DFT results

## reaction Ni(iPr-dad)2* → Ni(CH3CH(CH2)NCHCHNCH(CH3)CH3)(iPr-dad)* + H* on Ni-terminated δ-Ni2Si(100) (axes b < a < c), iPr-dad: 1,4-diisopropyl-1,4-diazabutadiene
rev-vdW-DF2 results
remark: this method missed its lab check; the barrier may be too low, as DFT didn't follow the whole path
forward activation barrier from the adsorbed reactant: 0.95 eV
ETS − E(gas-phase reactant): -1.22 eV

## the gas-phase silylation IrH(CO)4 + Si2H6 → Ir(SiH3)(CO)4 + SiH4
r2SCAN-D4//ωB97X-D3(BJ) results
remark: not checked against measurements
ΔH‡(298 K) relative to separated reactants on the singlet surface: 215.3 kJ/mol

## alpha-aluminum oxide [R-3c], Ir interstitial, μ_tot(q = +2) = 1 μB, μ_tot(q = +1) = 0 μB
r2SCAN results
offset ΔQ of the potential energy curve minima for charge states +2 and +1: 4.57 amu^½ Å
maximum ionic displacement between the +2 and +1 charge states: 0.29 Å

## single copper adatom on copper (100) with iridium on a quarter of the top-layer lattice sites
r2SCAN+rVV10 results
remark: the added element's arrangement is assumed
adatom–Cu bond length (shortest) at the lowest-barrier diffusion transition state: 2.34 Å
hTS of the easiest hop (zero at the clean surface's outermost atom): 1.93 Å
q_Bader at the saddle point of the easiest hop: 0.13 e
absolute Hirshfeld spin moment of the adatom at the saddle point of the easiest hop: 0.00 μB

## amorphous phase of In-Ga-Zn-O with 2:1:1 cation stoichiometry, In atom (with a share of the trapped electrons; neighbours O at 2.16, 2.18, 2.19, 2.23 and 2.65 Å; nearest metal In at 2.83 Å; 5.0 Å from the defect) at interstitial H (charge -1; as a hydroxyl; nearest metals Zn at 2.3 Å, In at 2.6 Å, In at 2.7 Å, In at 3.0 Å and In at 3.0 Å)
r2SCAN results
remark: a learned potential made the glass; it may ionize in a larger cell; metals trap two of the electrons, and in HSE06 such forms are almost never as stable as charge +1
ns(defect) − ns(no defect) within the same atom's sphere: 0.05

## Si2H6 adsorbed on 4H-SiC(0001), with one H on each top Si atom, coverage 1.02 per nm², intact
r2SCAN+rVV10 results
minimum non-bonding separation of adsorbate Si from surface H: 3.19 Å
largest Δr(Si–Si) upon adsorption: 0.002 Å
largest change in Si–H bond distance upon adsorption: -0.001 Å

## amorphous SiO2 with a methylated surface, used as a model of SiOCH, having 2.8 Si-CH3 and 1.4 OH per square nanometer, pentakis(dimethylamido)tantalum adsorbed on a full inhibitor layer of (dimethylamino)trimethylsilane (bound by SiMe3(NMe2) + H* → SiC3H9* + C2H7N; 0.7 per nm²), lateral cell area: 1.45 nm²
transition-state theory on ωB97M-V//r2SCAN+rVV10 results
remark: not checked against measurements; one patch of a glass that a learned potential made; the slab may have a lower form; with estimated vibrations
common logarithm of k_des in s⁻¹ for the molecularly adsorbed species leaving intact at 150 °C: 9.9
common logarithm of k_des in s⁻¹ for the molecularly adsorbed species leaving intact at 250 °C: 11.8
common logarithm of k_des in s⁻¹ for the molecularly adsorbed species leaving intact at 350 °C: 13.0

## SiBr2Cl adsorbed on Si-terminated C54-TiSi2(111)
rev-vdW-DF2 results
remark: this method missed its lab check
ΔEf [HCl(g)/SiH4(g)/HBr(g)/H2(g) reference]: -3.34 eV

## OSG (SiCOH) with two methyl groups per three Si atoms (modeled as Si27C18O45H54), reaction Si-CH3 + H2O → Si-OH + CH4 of one molecule with one Si-CH3 bond, single typical site: bond length 1.83 Å, Si under attack with 3 O and 1 C neighbors, departing C with 3 H and 1 Si neighbors and angles to the bond of 108°, 111° and 113°
r2SCAN+rVV10 results
remark: barely checked against measurements; the glass is a bond-switching model; probably about 0.2 eV too low, to judge by coupled cluster on molecules
transition-state energy relative to the gas-phase molecule and pristine glass: 1.78 eV
activation energy relative to the molecule's lowest-energy state next to the bond: 2.27 eV

## HfO2 (amorphous, 6.7 surface OH per nm²), surface Hf atom (bonded to 6 O, and to Cl of the adsorbate; 1.4 Å below the adsorbate-free surface's top heavy atom) beside reacted HCl (split into Cl (on Hf) and H (on O)), adsorption density 0.84 nm⁻²
HSE06 ΔSCF on r2SCAN+rVV10 geometries results
remark: its lab check passed, but had no case like this; one small patch, and a learned potential made the glass; its calibration, in a metal, may not carry over; other products may be lower; less sure for a transition metal in a compound
hafnium 4f7/2 ionisation energy referred to the adsorbate-free surface's vacuum level after calibration against a single measured line: 21.56 eV

## iridium (Ir) [Fm-3m], Ti-O complex (substitutional Ti and off-center substitutional O on two Ir sites), supercell with 108 lattice sites
RPBE on rescaled r2SCAN geometries results
remark: not checked against measurements; may include binding to the vacancy beside O; the interaction reaches far, so further shells and periodic images may matter; only an order of magnitude, with no vibrational entropy
log10 of the equilibrium association constant K = [XY]/([X][Y]) in dilute solution at 100 °C (pair and free-solute concentrations per host atom): 11.0
log10 of the equilibrium association constant K = [XY]/([X][Y]) in dilute solution at 400 °C (pair and free-solute concentrations per host atom): 6.3

## antipolar orthorhombic (Pbca) ZrO2 with Y on 6.25% of the cation sites, Si on 3.12% of the cation sites and compensating vacancies on 1.56% of the O sites, stress-free, one quasi-random Zr29Y2SiO63 cell
LDA results
remark: not checked against measurements
relative energy (polar Pca2_1 phase = 0): -4.2 meV per formula unit

## [Hg(OH)(H2O)2]⁺ in aqueous solution, distorted T-shaped, singlet
ωB97M-V/SMD//B3LYP-D4 with no outer waters results
mercury–hydroxo Wiberg bond order (WBO): 0.54
min. Hg–O(aqua) Wiberg bond order (WBO): 0.04
maximum Hg–OH₂ Wiberg bond index: 0.25

## Σ25 (534)[11-2] symmetric tilt grain boundary in bcc Nb
r2SCAN results
remark: may depend on the cell's size
d_min(Nb-Nb): 2.52 Å

## V_O defect in the interface region of SiO2 on GaN(1-100), z = 5.4 Å into a-SiO2 (z = 0 at interface 2), bonding neighbors: 2 Si
HSE06 results
remark: one site in one model; this method missed its lab check
A_iso(29Si) of the atom with the highest spin population, q = +1: -327.1 MHz

## an isolated pair of neutral Ca and Ir atoms, lowest electronic state found, relative to the separate atoms
scalar-relativistic LDA results
remark: not checked against measurements
potential energy of interaction with the atoms 0.7 Å apart: 650.3 eV
potential energy of interaction with the atoms 0.8 Å apart: 377.7 eV
potential energy of interaction with the atoms 0.9 Å apart: 223.0 eV

## α-molybdenum disilicide, Mo-site Rh
RPBE results
remark: not checked against measurements
P_min, lowest principal value of the elastic dipole tensor Pij (P > 0 for expansion): -2.7 eV
median of the three elastic dipole tensor eigenvalues (positive when the crystal tends to expand): 1.0 eV
largest principal value of the elastic dipole tensor (positive for lattice expansion): 1.0 eV

## amorphous Ga2O3, O atom (bonded to 3 Ga; 3.07 Å from the defect) at an O vacancy (charge +2; the missing O was bonded to 3 Ga; nearest metals Ga at 2.2 Å, Ga at 2.3 Å, Ga at 2.7 Å, Ga at 3.3 Å and Ga at 3.8 Å)
r2SCAN results
remark: not checked against measurements; a learned potential made the glass; without the cell's charged background, about 0.2 eV higher per unit of positive charge; with the core hole its sign may differ
initial-state O 1s core-level binding energy shift relative to the O average in the defect-free film: 0.07 eV
change in the atom's initial-state O 1s binding energy on introducing the defect: 0.26 eV

## a-InGaZnO4 (low density, 5.53 g/cc), O atom (bonded to 1 In and 2 Ga; 3.73 Å from the defect) at interstitial H (charge -1; as H on metal; nearest metals Zn at 1.6 Å, Zn at 1.7 Å, Zn at 2.9 Å, Zn at 3.1 Å and In at 3.3 Å)
HSE06 on r2SCAN geometries results
remark: such values missed their lab check; a learned potential made the glass; usually not the lowest form at this charge
C_Q(¹⁷O): 5.50 MHz

## gas-phase reaction PH2Me → PH2 + Me
a collision-limit estimate on r2SCAN-D4//PBE0-D3(BJ) results
remark: not checked against measurements
upper-bound log10 k(p→∞) at 200 °C, with k in s⁻¹: -12.4
upper-bound log10 k(p→∞) at 300 °C, with k in s⁻¹: -7.1
upper-bound log10 k(p→∞) at 400 °C, with k in s⁻¹: -3.4

## F_O defect in a-In-Zn-O (In/Zn = 1/3), charge +1, as a fluoride ion, with F bonded to Zn at 1.96 Å, Zn at 2.26 Å, In at 2.34 Å
r2SCAN results
remark: a learned potential made the glass
maximum harmonic wavenumber ν̃_max of the defect atoms, host held fixed: 372 cm⁻¹
Bader charge q_Bader of that F: -0.80 e

## Ru(0001)/Ti(0001) coincidence interface with a solute Ta atom, area per solute 1.01 nm², surface cell ratio 16:13, relative rotation 13.9°, residual Ti strain 2.2% / 2.2%
PBEsol results
remark: not checked against measurements; an idealized interface, with no sites tried inside the Ti
solute segregation energy to the lowest-energy site from a substitutional site in bulk Ru (negative if bound): -0.27 eV

## GeS2 with an amorphous structure, reaction Ge-S + H2O → Ge-OH + H-S of one molecule with one Ge-S bond, attack on the Ge of an GeS3 unit at one 2.15 Å bond chosen for a low saddle point, leaving S shared by 2 Ge with a bridging angle of 105°
r2SCAN+rVV10 results
remark: a learned potential made the glass; the attacked bond doesn't fully break
ZPE(TS) − ZPE(free gas) − ZPE(empty glass): -0.06 eV
zero-point contribution to the energy of reaction (referenced to the isolated molecule and pristine glass): 0.01 eV

## H diffusing along the (11-22)[1-100] STGB of hcp Ru
r2SCAN results
remark: this method missed its lab check
E_seg relative to the most stable bulk Ru site (negative = bound): -0.10 eV